DFT results

Within ωB97M-V//ωB97X-D3(BJ), the gas-phase dissociation Si(O)Me2⁺ → SiMe2 + O⁺ (remark: not checked against measurements) is found to have a dissociation energy at 0 K of 10.93 eV.

Within HSE06 + Boltzmann transport with a constant relaxation time, rock salt scandium bismuthide (Fm-3m) (r2SCAN structure) (remark: the same calculation in r2SCAN missed its lab check on Hall coefficients for a constant mean free path; without dispersion, so weakly bound layers or chains may lie too far apart; the mean Hall coefficient's sign depends on the scattering that is assumed) is found to have an ordinary low-field Hall coefficient RH at 295 K (negative for electrons) of 21.1 ×10⁻¹⁰ m³/C.

Within PBEsol + transition-state theory with r²SCAN vibrations, the Al vacancy on Al-terminated D513 Ni2Al3(0001) (ideal cut, lowest-energy termination) (remark: the same calculation in r2SCAN missed its lab check on pure metals' adatoms; this ideal face wouldn't be stable in equilibrium) is found to have a log₁₀(Dd / cm² s⁻¹) at 300 °C of -10.4, a log10 of the surface mass-transport diffusivity δD (cm³/s) at 100 °C, stoichiometric crystal of -44.4, a log10 of the surface mass-transport diffusivity δD (cm³/s) at 300 °C, stoichiometric crystal of -31.3 and a log10 of the surface mass-transport diffusivity δD (cm³/s) at 400 °C, stoichiometric crystal of -27.7.

Within transition-state theory on rev-vdW-DF2//r²SCAN+rVV10, the reaction Hf(NMe2)4 → C8H23HfN4* + H* (by C-H scission; Hf(NMe2)4 = tetrakis(dimethylamido)hafnium) at a full inhibitor layer of pyridine (bound by pyridine → C5H4N* + ½ H2; 4.7 per nm²) on bare Cu(111) (1.48 nm² cell, gas at 10 Pa) (remark: not checked against measurements; the inhibitors move aside, over an unknown barrier; with estimated vibrations) is found to have an Ea(from adsorbed state, 250 °C) in the Arrhenius rate law of 2.73 eV, a lg(k/s⁻¹) for the reaction starting from the adsorbed state, 250 °C of -16.4 and a log10 of the reaction probability per surface collision at 250 °C of -31.3.

Within r²SCAN+rVV10, an Zn(0001) substrate with a pseudomorphic Mo coating (2 monolayers) is found to have a work function of 5.59 eV, a shortest distance between the first layer and substrate Zn atoms of 2.81 Å, a Bader atomic charge averaged over the first layer of 0.08 e, an absolute Hirshfeld spin moment per atom of the top layer of 0.00 Bohr magnetons and a top-layer d-band center, εd − EF of -0.07 eV.

Sn-doped t-HfO₂ (P42/nmc, 12.5% Sn on cation sites) (stress-free, one quasi-random Hf28Sn4O64 cell) was studied in r²SCAN+rVV10 (remark: the tetragonal cell is distorted, and is tetragonal only on average), where its crystal volume per cation-sublattice site equals 33.46 Å³.

A C atom (bonded to 3 H and C; one of 3 alike) of intact adsorbed AlEt3 on amorphous HfO₂ with a surface OH density of 6.7 nm⁻² (coverage 0.84 per nm²) was studied in HSE06 ΔSCF on r²SCAN+rVV10 geometries (remark: not checked against measurements; one small patch, and a learned potential made the glass), where its ΔEB(C 1s) relative to C bound to 3 H and C in the free Al(C2H5)3 molecule equals -1.62 eV.

Within transition-state theory on HSE06-D3(BJ)//r²SCAN+rVV10 with a ωB97M-V cluster correction, the reaction SiH3Cl(g) → SiH3* + Cl* (dissociative adsorption) at the two atoms of one dimer (bare Si and bare Si) on otherwise chlorine-covered, 2×1-reconstructed (001) surface of silicon (2.36 nm² cell) (remark: r2SCAN+rVV10 missed its lab check on barriers) is found to have a base-10 log of the elementary-step rate constant, in s⁻¹, from the adsorbed initial state at 1000 °C of 10.9.

the gas-phase dissociative ionization e⁻ + Pb(OH)2 → Pb(OH)⁺ + OH + 2 e⁻ was studied in PBE0-D3(BJ)//ωB97X-D3(BJ) (remark: not checked against measurements), where its thermodynamic threshold energy at 0 K equals 10.31 eV.

The reaction Ru(dmbd)(CO)3 → Ru(dmbd)(CO)2* + CO* (Ru(dmbd)(CO)3 = tricarbonyl(2,3-dimethylbutadiene)ruthenium) on bare W(110) slab (1.13 nm² cell) was studied in r²SCAN+rVV10 (remark: this method missed its lab check on barriers), where its activation barrier from the adsorbed state equals 0.36 eV and its ETS relative to the separated reactants equals -5.38 eV.

Within ωB97M-V//ωB97X-D3(BJ), the gas-phase dissociative electron attachment e⁻ + Si(CF3)F2 → SiF2 + CF3⁻ (remark: not checked against measurements) is found to have a thermodynamic threshold energy at 0 K of -0.54 eV.

Within RPBE on rescaled rev-vdW-DF2 geometries, F in place of one Si atom 2.1 Å below the Sc-terminated ScSi(010) surface (axes c < a < b, F relaxes off the site) (remark: the same calculation in rev-vdW-DF2 missed its lab check on pure metals) is found to have an incorporation energy of F in place of Si (F supplied by gaseous HF minus ½ H₂, displaced atom going to crystalline Si) of 0.46 eV and an impurity segregation energy, E(this site) − E(same site type 5.4 Å deep) of -0.12 eV.